Crystal	System	Functional	Remark	Result
a-SiOC (9 at.% C, H-free, Si42C10O64 supercell)	reaction Si-C + H2S → Si-SH + H-C of one molecule with one Si-C bond, lowest value found among bonds of this type	rev-vdW-DF2 on r2SCAN+rVV10 geometries	the same calculation in r2SCAN+rVV10 missed its lab check on reaction energies; the glass is a bond-switching model	product-state energy with the free molecule plus empty glass as the zero of energy (negative = more stable) -1.83 eV
decomposition of adsorbed SiH2Br to adsorbed SiHBr and adsorbed H on silicon-terminated HfSi(210) (indexed with b < c < a)	-	r2SCAN+rVV10//rev-vdW-DF2	not checked against measurements	ΔE of reaction with adsorbates at infinite separation 0.10 eV
bond scission of adsorbed CCF2 that gives CCF* and F* on iridium (100)	-	optB88-vdW//rev-vdW-DF2	not checked against measurements	ΔE of reaction with adsorbates at infinite separation -0.33 eV
amorphous phase of Al3O3N	reaction Al-O + H2 → Al-H + H-O of one molecule with one Al-O bond, lowest value found among bonds of this type	rev-vdW-DF2 on r2SCAN+rVV10 geometries	the same calculation in r2SCAN+rVV10 missed its lab check on reaction energies; a learned potential made the glass; the search is unsure in glasses with a metal; the attacked bond doesn't fully break	product-state energy with the free molecule plus empty glass as the zero of energy (negative = more stable) 0.43 eV
reaction Al(CH3)(Cp)* → Al(CH3)* + (Cp)* on Al/Ru-terminated RuAl(110)	-	r2SCAN+rVV10//rev-vdW-DF2	this method puts whole depositions too far uphill; an adsorbate's ring lies on the surface, and has nearly left its metal; the slab's lower magnetic state isn't used	ΔE of reaction with adsorbates at infinite separation -0.53 eV
elementary step HCOOH* → COOH* + H* on N(CH3)2-covered Mo(110) with 2.7 preadsorbed N(CH3)2 per nm²	A = 1.12 nm²	rev-vdW-DF2	not checked against measurements	ΔE of reaction with adsorbates at infinite separation -0.68 eV
CC(O)CC(CF2)O* → CCCC(CF2)O* + O*, Al/Cu-terminated η2-CuAl(001), axes b < c < a	-	rev-vdW-DF2	not checked against measurements	ΔE of reaction with adsorbates at infinite separation -0.75 eV
α-cristobalite SiO2(101) with 4.9 single silanols per nm²	reaction O-Pd(acac)* + N2H4 → O-Pd(NHNH2)* + Hacac (co-reactant's ligand exchange; following O-H* + Pd(acac)2 → O-Pd(acac)* + Hacac; the grafted Pd is bonded to one O and one OH of the surface), 1.63 nm² cell	HSE06-D3(BJ)//r2SCAN+rVV10 with a ωB97M-V cluster correction	not checked against measurements	E(adsorbed products before desorption) − E(separated reactants) 0.01 eV
hydrogenated a-SiC containing 42 atom % H (Si40C44H60 supercell)	reaction Si-C + HBr → Si-Br + H-C of one molecule with one Si-C bond, at one typical 1.88 Å bond of the attacked SiC4 unit, leaving-group C attached to 2 H and 2 Si, its other bonds at 107°, 108° and 111° to this one	r2SCAN+rVV10	this method missed its lab check on reaction energies; the glass is a bond-switching model	product-state energy with the free molecule plus empty glass as the zero of energy (negative = more stable) 1.39 eV
amorphous phase of GeS2	reaction Ge-S + HBr → Ge-Br + H-S of one molecule with one Ge-S bond, scission of a representative 2.27 Å bond, with 4 S around the attacked germanium and 2 Ge subtending 82° at the leaving sulfur	rev-vdW-DF2 on r2SCAN+rVV10 geometries	the same calculation in r2SCAN+rVV10 missed its lab check on reaction energies; a learned potential made the glass	product-state energy with the free molecule plus empty glass as the zero of energy (negative = more stable) -0.25 eV
the reaction SiCl* → Cl* + Si* on Rh(100)	-	RPBE//rev-vdW-DF2	not checked against measurements	ΔE of reaction with adsorbates at infinite separation 0.19 eV
the reaction HI* → H* + I* on Ru(0001) precovered with 9.8 CO per nm²	1.02 nm² cell	RPBE//rev-vdW-DF2	not checked against measurements	ΔE of reaction with adsorbates at infinite separation -1.53 eV
reaction CH3C(O)CC(CH3)O* → CH3CCC(CH3)O* + O* on Al/Rh-terminated RhAl(110) precovered with 5.9 O per nm²	A = 1.01 nm²	RPBE//rev-vdW-DF2	not checked against measurements; the surface itself rearranges	ΔE of reaction with adsorbates at infinite separation -0.08 eV
the reaction Ti(CH3CH(CH3)O)(NH3)* → Ti(CH3CH(CH3)OH)(NH2)* on N/Ti-terminated TiN(100)	-	rev-vdW-DF2	this method puts whole depositions too far uphill	ΔE of reaction with adsorbates at infinite separation 0.91 eV
reaction Co(tmeda)Cl2* + O* → Co(CH3N(CH3)CH2CHN(CH3)CH3)Cl2* + OH* on Co(0001)	tmeda: tetramethylethylenediamine	RPBE//rev-vdW-DF2	this method puts whole depositions too far uphill; a bond is so stretched that an adsorbate may be little more than its pieces	ΔE of reaction with adsorbates at infinite separation 1.66 eV
reaction ZrCp2Cl* → ZrCp2* + Cl* on Si-terminated ZrSi2(021) (axes c < a < b)	-	r2SCAN+rVV10//rev-vdW-DF2	this method puts whole depositions too far uphill	ΔE of reaction with adsorbates at infinite separation -0.53 eV